DFT results

With DFT (LDA), we obtain for CrNbS4 (P-6m2) (at 8 GPa) (remark: doubtful) an atomic volume of 15.0 Å^3/atom. Calculations on Re3O4 (R-3m) with TPSS yield a density of states within about 0.4 eV of the Fermi energy of 0.449 states/eV per atom. With WC, we obtain for HfGeSiSe6 (P2) (remark: doubtful: it includes the strain energy of another functional's geometry) a formation enthalpy of -0.27 eV atom⁻¹. With LAK, we obtain for NbTi3O8 (P2/m) (remark: doubtful: it includes the strain energy of another functional's geometry) a formation enthalpy of -3.22 eV atom⁻¹. With DFT-PBEsol, we obtain for Cu2CoSnS4 (Fmm2) (biaxial ε_∥ = +1%, (001) plane) a lattice constant a of 7.603 Å, a b of 7.635 Å, a cell length c of 10.33 Å, a ρ of 4.797 g/cm3, a mean nearest-neighbor separation of 2.256 Å and a shortest Cu–neighbor distance in the first coordination shell of 2.261 Å. Experiment gives unstrained Cu2CoSnS4 (tetragonal, I-42m) a density of 4.577 g/cm³ (calculated from lattice parameters, X-ray). With WC, we obtain for Sr2ZrTiO6 (P4mm) a structural energy difference relative to the I4/m form of 30.92 meV atom⁻¹. With DFT (LDA), we obtain for PtMn2 (Immm) (remark: not the ground state) a net spin moment of 0.00 Bohr magnetons per atom. Calculations on BaK2S2 (P-3m1) with PET-OMAD-S+D3(BJ) (machine-learned potential) yield a polycrystalline shear modulus in the Voigt-Reuss-Hill approximation of 13.06 GPa, a VRH Young's modulus of 34.40 GPa, a c11 of 50.41 GPa, a c12 of 22.85 GPa, a c13 of 25.58 GPa and a c33 of 36.07 GPa. With DFT-PBE, we obtain for YSc2N3 (P-3m1) a lowest ω_opt(Γ) (< 0 if imaginary) of 144.2 cm⁻¹. With DFT-PBE, we obtain for LaB3O6 (C2) a lattice constant a of 6.346 Å, a b of 6.074 Å, a cell length c of 6.665 Å, a ρ of 3.688 g/cm3, a mean nearest-neighbor separation of 1.481 Å and a β angle of the conventional unit cell of 110.4 degrees. Experiment gives LaB3O6 (C2/c) a density of 4.2 g/cm³ (single crystal, X-ray density, X-ray diffraction). Calculations on Sc6BiSb (P-6m2) with DFT-PBE yield a formation enthalpy of -0.41 eV atom⁻¹. Calculations on YScAlN3 (Imm2) ([001] axis strained uniaxially by +2.4%) with PET-OMat-S (machine-learned potential) yield an elastic strain energy of 6.996 meV atom⁻¹ and a longitudinal stress in uniaxial tension (+) or compression (−) of 7.745 GPa. With DFT-HSE06, we obtain for AlTaO4 (P2/c) a calculated bandgap of 5.23 eV. With PET-OMAD-S (machine-learned potential), we obtain for wurtzite Si0.5Ge0.5 (P6_3mc) ([11-20] axis strained uniaxially by -1.2%) an atomic volume of 21.0 Å^3/atom. With DFT-PBEsol, we obtain for C2Si (Imm2) an atomic volume of 8.8 Å^3/atom. Calculations on tetragonal SiS2 (I-42d) (biaxial ε_∥ = +1.5%, (001) plane) with PBEsol0 yield a calculated bandgap of 4.52 eV.